Calculated properties

crystal  space group  case  method  remark  result
amorphous Ga-Zn-O with Ga:Zn = 1:2  -  Ga atom (with a share of the trapped electrons; neighbours O at 1.86, 1.89 and 1.94 Å; nearest metal Ga at 2.47 Å; 3.79 Å from the defect) at interstitial H (charge -1; as a hydroxyl; nearest metals Zn at 2.4 Å, Zn at 2.5 Å, Ga at 2.6 Å, Zn at 2.7 Å and Ga at 3.2 Å)  r2SCAN meta-GGA  not checked against measurements; a learned potential made the glass; the structure isn't a minimum in HSE06; metals trap two of the electrons, and in HSE06 such forms are almost never as stable as charge +1; includes a lasting rearrangement of the glass; without the cell's charged background, about 0.2 eV higher per unit of positive charge; with the core hole its sign may differ  Ga 1s binding energy shift in the initial-state approximation, relative to the Ga mean in the pristine film 0.45 eV; Ga 1s binding energy shift in the initial-state approximation, relative to the same atom without the defect 0.09 eV
vacuum-separated ZrO$_{2}$ (211) slab containing 5 cation planes and constructed from the antipolar orthorhombic structure (space group Pbca)  -  indexed on a 10.1 × 5.3 × 5.1 Å cell, at +3% biaxial strain, bare  r2SCAN+rVV10  not checked against measurements; it may have no barrier to the lower form; only metastable  surface energy (mean of both faces, relative to the equally strained crystal) 1.5 J m⁻²; E$_{rel}$ (ref. bulk m-phase, P21/c, at zero strain) 551.3 meV per cation; ΔE above the lowest-energy configuration found for the same film 29 meV per cation; absolute vacuum-level difference between the two surfaces 0.00 eV
amorphous In-Ga-Zn oxide (In:Ga:Zn = 3:1:2)  -  O atom (bonded to 2 In and 1 Ga; 3.97 Å from the defect) at an O vacancy with one H 2.3 Å away (charge -1; as H on metal; the missing O was bonded to 3 In and 1 Ga; the metals nearest to the vacant site are Ga at 1.8 Å, In at 2.1 Å, In at 2.3 Å, In at 2.7 Å and Zn at 3.0 Å)  r2SCAN meta-GGA  not checked against measurements; a learned potential made the glass; the structure isn't a minimum in HSE06; it may ionize in a larger cell; metals trap two of the electrons, and in HSE06 such forms are almost never as stable as charge +1; without the cell's charged background, about 0.2 eV higher per unit of positive charge; with the core hole its sign may differ  O 1s binding energy shift in the initial-state approximation, relative to the O mean in the pristine film -0.22 eV; O 1s binding energy shift in the initial-state approximation, relative to the same atom without the defect 0.07 eV
pristine TiN(100)  -  surface Ti atom (bonded to 5 N, and to Cl of the adsorbate; 0.1 Å below the adsorbate-free surface's top heavy atom; one of 4 alike) beside the adsorbed product of the step Si2Cl6 → SiCl3* + SiCl3* (SiCl3 = trichlorosilyl), coverage 0.86 per nm²  RPBE ΔSCF on r2SCAN+rVV10 geometries  its lab check passed, but had no case like this; its calibration, in a metal, may not carry over; the product may have lower forms  Ti 2p3/2 core-level binding energy (CLBE, Fermi-level reference, aligned to one measured peak) 454.93 eV
CHOH on Cp-precovered Rh(111) (1.3 Cp/nm²)  -  1.57 nm² cell  rev-vdW-DF2  this method missed its lab check on clean surfaces  formation energy relative to CH$_{4}$(g), H$_{2}$O(g) and H$_{2}$(g) 1.21 eV
gas-phase abstraction reaction of Si(OCH$_{3}$)$_{4}$ with CH$_{3}$ to give Si(OCH$_{2}$)(OCH$_{3}$)$_{3}$ and CH$_{4}$  -  -  transition-state theory with Eckart tunneling on PW6B95-D3(BJ)//ωB97X-D3(BJ)  -  log10 k at 100 °C (high-pressure limit, k in cm³ molecule⁻¹ s⁻¹) -16.9; log10 k at 200 °C (high-pressure limit, k in cm³ molecule⁻¹ s⁻¹) -16.2; log10 k at 300 °C (high-pressure limit, k in cm³ molecule⁻¹ s⁻¹) -15.6; log10 k at 400 °C (high-pressure limit, k in cm³ molecule⁻¹ s⁻¹) -15.2
polar Pca2₁ phase of ZrO$_{2}$ with 6.25 cat.% La and 6.25 cat.% Ta  -  (001) film at -2% biaxial strain, one quasi-random Zr28La2Ta2O64 cell, uniform polarization reversal with the polar and spacer layers swapping roles  r2SCAN+rVV10  this method missed its lab check; real films switch at far lower fields  E$_{c}$ (intrinsic, max. path slope, forward) 8.4 MV/cm; E$_{c}$,int from the path's maximum slope, backward direction 9.3 MV/cm
diamond-cubic Ge  -  vacancy complexed with interstitial O, net spin 1 μB at charge -1 and 0 μB at charge -2  r2SCAN meta-GGA  such values missed their lab check  Franck–Condon relaxation energy in charge state -1 after a vertical transition from charge state -2 0.11 eV; electron–phonon coupling strength (Huang–Rhys factor) in charge state -1, from the geometry of charge state -2 8.9; effective phonon energy ħΩ in charge state -1, along the -1/-2 configuration coordinate 12 meV; Franck–Condon relaxation energy in charge state -2 after a vertical transition from charge state -1 0.10 eV; electron–phonon coupling strength (Huang–Rhys factor) in charge state -2, from the geometry of charge state -1 9.3; effective phonon energy ħΩ in charge state -2, along the -1/-2 configuration coordinate 11 meV
amorphous In-Ga-Zn oxide (In:Ga:Zn = 2:1:2)  -  O atom (bonded to 1 In, 1 Ga and 1 Zn; 3.66 Å from the defect) at interstitial H (charge +1; as a hydroxyl; nearest metals Zn at 2.4 Å, Zn at 2.4 Å, In at 2.5 Å, In at 2.6 Å and Ga at 2.7 Å)  HSE06 on r2SCAN geometries  such values missed their lab check; a learned potential made the glass  ¹⁷O QCC (C_Q) 4.87 MHz
rutile SnO$_{2}$  P4$_{2}$/mnm  substitutional Mn impurity at the Sn site, charge 0, spin 3/2, about D2h symmetry, nucleus: Sn with 6 O at 2.05 to 2.08 Å, 3.15 Å from the atom with the most spin, mean of 2 alike  DD-PBE0 on HSE06 geometries  -  spin density integrated over the atom's Voronoi cell 0.006 electrons
molybdenum phosphide MoP  P$\bar{6}$m2  vacancy-mediated Pd diffusion, on P's site, paired with a vacancy of P  optB86b-vdW on r2SCAN geometries  not checked against measurements; activation energies built on it missed their lab check  activation energy for migration within the (001) plane 1.71 eV; upper bound on the migration barrier for three-dimensional diffusion 3.90 eV; E$_{saddle}$,max (solute hops) − E$_{min}$ (solute–vacancy pair) 1.28 eV
indium gallium zinc oxide InGaZnO$_{4}$  -  O knock-on, layered, Ga/Zn-ordered structure, axes b < a < c, bonded to 3 In and 1 Zn, 182-atom cell at 0 K, kicked along [0.04 1 0.49], 31° from pointing at a bonded neighbour, on a line that passes 1.1 Å from the O atom 2.6 Å ahead, one trajectory after a recoil of 20.6 eV  PBEsol on r2SCAN geometries  not checked against measurements; may be off, as a trajectory didn't conserve energy well  trajectory's peak potential energy above that of the defect-free crystal 14.50 eV
amorphous multicomponent oxide with In, Ga and Zn cations in a mole ratio of 2:1:3  -  O atom (neighbours Zn at 1.94 Å (which has 4 O), Ga at 2.01 Å (5 O), Zn at 2.12 Å (4 O), In at 2.33 Å (6 O); 3.14 Å from the defect) at an O vacancy (charge +2; the missing O was bonded to 2 Ga and 2 Zn; nearest metals Ga at 1.9 Å, Zn at 2.4 Å, Ga at 2.4 Å, Zn at 2.5 Å and Zn at 3.6 Å)  LAK ΔSCF on r2SCAN geometries  not checked against measurements; a learned potential made the glass; includes a lasting rearrangement of the glass; without the cell's charged background, about 0.2 eV higher per unit of positive charge  O 1s core-level binding energy shift relative to the O average in the defect-free film 0.35 eV
aluminum nitride AlN  P6$_{3}$mc  Y replacing Al at an edge-type threading dislocation with an a-type Burgers vector, Burgers vector 1/3⟨11-20⟩, line along [0001], glide plane (1-100), core structure: 4 ring, one defect per 10.0 Å of line  r2SCAN meta-GGA  this method missed its lab check in Si; the clean core has a lower form, which was corrected for  segregation energy to the dislocation with E$_{F}$ at VBM + 0.56 eV, sign chosen so that positive means attraction 3.62 eV; segregation energy to the dislocation with E$_{F}$ at VBM + 3.09 eV, sign chosen so that positive means attraction 3.62 eV
CdF$_{2}$(111)  -  reaction Cd* + F* + Zn(C2H5)2(g) → Cd(C2H5)* + ZnF(C2H5)(g) at a top Cd atom (originally bonded to 7 F), 1.50 nm² cell  rev-vdW-DF2//r2SCAN+rVV10  not checked against measurements; a state may be metastable  reaction energy of the ligand's uptake 0.63 eV
hafnium carbide HfC  Fm$\bar{3}$m  vacancy-mediated Au diffusion, on C's site, paired with a vacancy of C  optB86b-vdW on r2SCAN geometries  not checked against measurements; activation energies built on it missed their lab check  E$_{m}$ (3D) 3.90 eV; E$_{saddle}$,max (solute hops) − E$_{min}$ (solute–vacancy pair) 2.57 eV
amorphous Ga-Zn oxide (Ga:Zn = 1:5)  -  O atom (bonded to 1 Ga and 3 Zn; 2.80 Å from the defect) at an O vacancy holding two H (charge 0; as two H on metals; the missing O was bonded to 1 Ga and 3 Zn; nearest metals Ga at 1.6 Å, Zn at 2.1 Å, Zn at 2.2 Å, Zn at 3.0 Å and Zn at 3.5 Å)  r2SCAN meta-GGA  not checked against measurements; a learned potential made the glass; includes a lasting rearrangement of the glass; with the core hole its sign may differ  O 1s binding energy shift in the initial-state approximation, relative to the O mean in the pristine film -0.32 eV; O 1s binding energy shift in the initial-state approximation, relative to the same atom without the defect -0.03 eV
In vacancy in the interfacial region of pseudomorphic In$_{0.5}$Ga$_{0.5}$As on InP(001)  -  8.1 Å into the In0.5Ga0.5As from interface 1, at a site bonded to 4 As  HSE06 hybrid DFT  one site in one model  net spin magnetic moment in charge state -2 1 μB; closest As–As distance across the vacancy at charge -2 3.52 Å; largest Hirshfeld atomic magnetic moment, on As, in charge state -2 0.52 μB
hydroxylated α-cristobalite SiO$_{2}$(101) (single silanols, 4.9 OH/nm²)  -  band of the antisymmetric deformation of CH3 bonded to C (6 modes per cell) at the reacting site after the step O-HfCl3* + tBuOH → O-HfCl2(OtBu)* + HCl (earlier: HfCl4 binds at O-H and loses Cl as HCl), 1.6 nm² cell  DFT (PBEsol)  not checked against measurements; the product may have lower forms  infrared band strength per cell for out-of-plane polarisation 8.3 km/mol
gas-phase oxidative addition Rh(hfac)(CO) + CH$_{3}$OH → RhH(CH$_{3}$O)(hfac)(CO), hfac = 1,1,1,5,5,5-hexafluoropentane-2,4-dionate  -  hfac: hexafluoroacetylacetonate  transition-state theory with Eckart tunneling on ωB97M-V//ωB97X-D3(BJ)  this method missed its lab check on rates; may be far slower at low pressure  log10 k at 100 °C (high-pressure limit, k in cm³ molecule⁻¹ s⁻¹) -17.3; log10 k at 200 °C (high-pressure limit, k in cm³ molecule⁻¹ s⁻¹) -16.8; log10 k at 300 °C (high-pressure limit, k in cm³ molecule⁻¹ s⁻¹) -16.4; log10 k at 400 °C (high-pressure limit, k in cm³ molecule⁻¹ s⁻¹) -16.1
gas-phase dissociative ionization e⁻ + ZnEt(SMe) → ZnEt + SMe⁺ (rearranged) + 2 e⁻  -  -  CCSD(T)//ωB97X-D3(BJ)  not checked against measurements  0 K thermochemical limit for the reaction 11.30 eV
wurtzite GaN  -  substitutional Al impurity at the Ga site complexed with interstitial F, charge 0, spin 1/2, about Cs symmetry, nucleus: Ga with 4 N at 1.96 to 1.97 Å, 2.56 Å from the atom with the most spin  DD-PBE0 on HSE06 geometries  this charge is never the stable one; the isotropic part lacks core polarization  isotropic hf interaction constant a of ⁶⁹Ga -49.9 MHz; b(⁶⁹Ga) (axial hf term, A∥ = a + 2b) 1.50 MHz
Al  Fm-3m  Rh migration by the vacancy mechanism, on Al's site, paired with a vacancy of Al  r2SCAN meta-GGA  -  magnetic moment of Rh at the transition state 0 μB; V$_{rel}$ (saddle point) -4.3 Å3; d$_{min}$(Rh-Al) at the TS 2.41 Å
reaction Ru(MeCp)2* → Ru(MeCp)* + (MeCp)* on Ru(0001) precovered with 1.3 (MeCp) per nm²  -  1.59 nm² cell  RPBE//rev-vdW-DF2  DFT didn't follow the whole path  transition-state level on the energy profile, with the gas-phase reactant as zero 2.58 eV
gas-phase reaction MoO(OH)$_{3}$Cl + H$_{2}$O → MoO(OH)$_{4}$ + HCl  -  -  transition-state theory with Eckart tunneling on PBE0-D3(BJ)//ωB97X-D3(BJ)  the same calculation in ωB97M-V missed its lab check on rates  log10 k at 100 °C (high-pressure limit, k in cm³ molecule⁻¹ s⁻¹) -15.2; log10 k at 200 °C (high-pressure limit, k in cm³ molecule⁻¹ s⁻¹) -14.7; log10 k at 300 °C (high-pressure limit, k in cm³ molecule⁻¹ s⁻¹) -14.5; log10 k at 400 °C (high-pressure limit, k in cm³ molecule⁻¹ s⁻¹) -14.4
Ru(acac)2(CO)2 adsorbed on Al-terminated RuAl(100) precovered with 2.5 CH3 per nm²  -  1.61 nm² cell, acac: acetylacetonate  rev-vdW-DF2  -  shortest adsorbate-to-substrate O–Al bond distance 1.79 Å; shortest adsorbate-to-substrate C–Al bond distance 2.12 Å; d$_{max}$(Ru-C) within the adsorbate 2.35 Å; longest carbon-carbon bond length in the adsorbate 1.53 Å; d$_{max}$(Ru-O) within the adsorbate 2.31 Å; d$_{max}$(C-O) within the adsorbate 1.46 Å
hafnium zirconium oxide HfZrO$_{4}$  Pc  substitutional Al impurity at the Hf site complexed with a substitutional Ti impurity at the Hf site, polar orthorhombic phase, Hf and Zr in alternate (001) planes, charge 0, spin 1/2, about C1 symmetry  HSE06 hybrid DFT  a lower, rearranged state exists  net spin magnetization summed over all Al sites -0.01 electrons; net spin magnetization summed over all Hf sites 0.00 electrons; net spin magnetization summed over all O sites 1.03 electrons; net spin magnetization summed over all Ti sites -0.01 electrons; net spin magnetization summed over all Zr sites -0.01 electrons
amorphous In-Ga-O with In:Ga = 1:5  -  O atom (bonded to 3 In and 1 Ga; to 2 In and 1 Ga without the defect; 3.16 Å from the defect) at an O vacancy holding one H (charge -1; as H on metal; the missing O was bonded to 1 In and 2 Ga; nearest metals Ga at 1.7 Å, In at 1.9 Å, Ga at 2.1 Å, Ga at 3.1 Å and Ga at 3.6 Å)  r2SCAN meta-GGA  such values missed their lab check; a learned potential made the glass; metals trap two of the electrons, and in HSE06 such forms are almost never as stable as charge +1  ¹⁷O QCC (C_Q) -3.69 MHz; EFG asymmetry parameter η 0.25
germanium vacancy near the interface of SiO$_{2}$ with the (001) surface of relaxed Si$_{0.25}$Ge$_{0.75}$  -  4.7 Å into the Si0.25Ge0.75 from interface 2, at a site bonded to 3 Ge + 1 Si  TASK  one site in one model; includes a wider rearrangement of the stack; not converged with the cell's size; a broken-symmetry spin state; the same calculation in HSE06 missed its lab check  spacing of the (q/q−1) and (q+1/q) charge transition levels, U_eff = ε(q/q−1) − ε(q+1/q), at q = -1 0.54 eV; spacing of the (q/q−1) and (q+1/q) charge transition levels, U_eff = ε(q/q−1) − ε(q+1/q), at q = -2 0.29 eV; spacing of the (q/q−1) and (q+1/q) charge transition levels, U_eff = ε(q/q−1) − ε(q+1/q), at q = -3 0.39 eV
rearranged form of amorphous Al2O3 with OH, after replacing 1.8 OH per nm² by F  -  reaction OH(surface) + HF(g) → F(surface) + H2O(g), 1.11 nm² cell  rev-vdW-DF2//r2SCAN+rVV10  not checked against measurements; a lower structure may exist; one patch of a glass that a learned potential made  mean energy of reaction for raising the coverage from 0.9 per nm² to this value -0.34 eV
H-occupied O vacancy in amorphous In-W oxide with In:W = 5:1  -  charge -1, with H bonded to In at 1.74 Å, and 2.53 Å from the nearest O  r2SCAN meta-GGA  a learned potential made the glass; this method's wavenumbers just missed their lab check  wavenumber of the stiffest harmonic H mode 1732 cm-1; Q$_{B}$(H) -0.39 e
gallium antimonide GaSb  F$\bar{4}$3m  in shear on (111) along [-1-12], other stresses relaxed  r2SCAN meta-GGA  -  ΔV/V$_{0}$ at shear strain γ = 21% 0.1 %; ΔV/V$_{0}$ at shear strain γ = 24.5% 0.2 %; ΔV/V$_{0}$ at shear strain γ = 26.8% 0.2 %; ΔV/V$_{0}$ at shear strain γ = 28% 0.1 %; ΔV/V$_{0}$ at shear strain γ = 29.8% 0.1 %; ΔV/V$_{0}$ at shear strain γ = 31.5% -0.2 %